crystal, space group, system, functional, remark, result
α-cristobalite SiO2(101) with 4.9 single silanols per nm², -, "C atom (in a molecule with no bond to the surface; bonded to 3 H and C) of intact adsorbed EtCOOH, coverage 0.61 per nm²", r2SCAN on r2SCAN+rVV10 geometries, -, "net Bader charge of the carbon atom in the ground state 0.01 e; net Bader charge of the core-ionized carbon atom, core-hole charge included -1.14 e; extra electrons in the adsorbate's Bader volumes with the core hole relative to the ground state (overestimate of charge transfer) 0.05"
bare GaN(10-10), -, "C atom (bonded to H and 2 C; one of 5 alike) of intact adsorbed aniline, coverage 1.01 per nm²", r2SCAN on r2SCAN+rVV10 geometries, -, "net Bader charge of the carbon atom in the ground state -0.07 e; net Bader charge of the core-ionized carbon atom, core-hole charge included -1.24 e; extra electrons in the adsorbate's Bader volumes with the core hole relative to the ground state (overestimate of charge transfer) 0.20; difference between the highest and lowest initial-state C 1s shifts of like atoms 0.25 eV"
bare TiN(100), -, "C atom (bonded to F and 2 C; one of 2 alike) of intact adsorbed hexafluorobutadiene, coverage 0.86 per nm²", r2SCAN on r2SCAN+rVV10 geometries, "partly dissociated, with a bond stretched by over 18%; at best metastable, as a reacted form is lower", "net Bader charge of the carbon atom in the ground state 0.55 e; net Bader charge of the core-ionized carbon atom, core-hole charge included -0.53 e; extra electrons in the adsorbate's Bader volumes with the core hole relative to the ground state (overestimate of charge transfer) 0.88"
pristine tungsten (110) substrate, -, "C atom (bonded to 2 C and N, and to W of the surface) of intact adsorbed aniline, coverage 0.88 × 10¹⁴ cm⁻²", r2SCAN on r2SCAN+rVV10 geometries, -, "net Bader charge of the carbon atom in the ground state 0.07 e; net Bader charge of the core-ionized carbon atom, core-hole charge included -0.88 e; extra electrons in the adsorbate's Bader volumes with the core hole relative to the ground state (overestimate of charge transfer) 0.87"
hydroxylated m-HfO₂(-111) with terminal and bridging OH coverages of 2.3 and 2.3 nm⁻², -, "C atom (bonded to 2 H, C and Ga; one of 2 alike) of intact adsorbed GaEt3, coverage 0.76 × 10¹⁴ cm⁻²", r2SCAN on r2SCAN+rVV10 geometries, -, "net Bader charge of the carbon atom in the ground state -0.32 e; net Bader charge of the core-ionized carbon atom, core-hole charge included -1.14 e; extra electrons in the adsorbate's Bader volumes with the core hole relative to the ground state (overestimate of charge transfer) 0.11; difference between the highest and lowest initial-state C 1s shifts of like atoms 0.06 eV"
bare Ru(0001), -, "C atom (in C14H16Ru; bonded to 3 H and C; one of 2 alike) of reacted Ru(EtCp)2 (split into C14H16Ru (on Ru) and 2 × H (on Ru)), coverage 0.99 per nm²", r2SCAN on r2SCAN+rVV10 geometries, "other products may be lower; the hole is probably overscreened in this small cell; a charge-transfer final state, so the main line may lie higher", "net Bader charge of the core-ionized carbon atom, core-hole charge included -1.08 e; extra electrons in the adsorbate's Bader volumes with the core hole relative to the ground state (overestimate of charge transfer) 0.56"
"(OH + H)/Si(100)-(2×1) (one pair per dimer, all OH on one side of the row)", -, "C atom (in C12H33HfN4; bonded to 3 H and C; C-C 1.51 Å) of reacted Hf(NEtMe)4 (turned into C12H33HfN4 (with H from the slab, on O)), coverage 0.42 × 10¹⁴ cm⁻²", r2SCAN on r2SCAN+rVV10 geometries, other products may be lower, "net Bader charge of the carbon atom in the ground state -0.03 e; net Bader charge of the core-ionized carbon atom, core-hole charge included -1.13 e; extra electrons in the adsorbate's Bader volumes with the core hole relative to the ground state (overestimate of charge transfer) 0.08"
bare (0001) face of beta-Si₃N₄, -, "C atom (in C2H3O; bonded to O and C, and to N of the surface) of reacted acetic acid (split into C2H3O (on N and Si) and OH (on Si)), coverage 0.67 × 10¹⁴ cm⁻²", r2SCAN on r2SCAN+rVV10 geometries, "the surface is metastable, as it has a lower form; other products may be lower; less sure, as electrons probably drifted into a level that the hole pulls down", "net Bader charge of the core-ionized carbon atom, core-hole charge included 0.12 e; extra electrons in the adsorbate's Bader volumes with the core hole relative to the ground state (overestimate of charge transfer) 1.32"
(0001)-oriented α-Al₂O₃ with its surface hydroxylated to 15.3 bridging OH per nm², -, "C atom (in C3H8HfN; bonded to 3 H and C) of the adsorbed product of the step O-H* + (O)2Hf(NEtMe)2* → (O)3Hf(NEtMe)* + HNEtMe (earlier: Hf(NEtMe)4 binds at O-H and loses NEtMe as HNEtMe, then the grafted group loses NEtMe as HNEtMe to another O-H), coverage 0.73 × 10¹⁴ cm⁻²", r2SCAN on r2SCAN+rVV10 geometries, the product may have lower forms, "net Bader charge of the carbon atom in the ground state 0.00 e; net Bader charge of the core-ionized carbon atom, core-hole charge included -1.12 e; extra electrons in the adsorbate's Bader volumes with the core hole relative to the ground state (overestimate of charge transfer) 0.12"
"hydroxylated monoclinic ZrO2(-111), with 4.5 bridging OH per nm²", -, "C atom (in C6H6N; bonded to N and 2 C) of the adsorbed product of the step OH* + aniline → NHPh* + H2O, coverage 0.75 per nm²", r2SCAN on r2SCAN+rVV10 geometries, the product may have lower forms, "net Bader charge of the carbon atom in the ground state 0.46 e; net Bader charge of the core-ionized carbon atom, core-hole charge included -0.80 e; extra electrons in the adsorbate's Bader volumes with the core hole relative to the ground state (overestimate of charge transfer) 0.19"
"O-covered Mo(110) (0.50 ML, threefold sites, 2×1)", -, "C atom (bonded to 2 H and C, and to 3 Mo of the surface) of intact adsorbed C2H4, coverage 0.89 × 10¹⁴ cm⁻²", r2SCAN on r2SCAN+rVV10 geometries, a bond of the surface opens, "net Bader charge of the carbon atom in the ground state -0.45 e; net Bader charge of the core-ionized carbon atom, core-hole charge included -1.23 e; extra electrons in the adsorbate's Bader volumes with the core hole relative to the ground state (overestimate of charge transfer) 0.70"
β-Ga2O3, C2/m, "C on O's site next to C on O's site, charge +2, on the O site with 3 Ga at 1.84 to 1.94 Å, atom: C with 1 C at 1.25 Å and 3 Ga at 2.01 to 2.31 Å, part of the defect", r2SCAN, leaves out electrons in basins with no nucleus, net Bader charge on C in the ground state -0.11 e
InP, F-43m, "substitutional C solute on the P site at a coherent (111) twin boundary, rotation twin, q = -1", r2SCAN (VASP), -, Bader charge on C at the site closest to the fault plane -1.2 e; minimum C–In separation for the site nearest the fault plane 2.242 Å; C off-site displacement (site nearest the fault plane) 0.00 Å; carbon Bader net charge away from the fault (bulk-like site) -1.2 e; shortest C–In bond length far from the fault 2.242 Å; C off-site displacement (far from the fault plane) 0.00 Å